First-principles data

Calculations on 3R-MoSeS (R3m) with r2SCAN+rVV10 yield a formation energy of -0.9 eV/atom.
Calculations on trigonal BiInS2 (P3m1) with r2SCAN+rVV10 yield a formation energy of -0.4 eV/atom.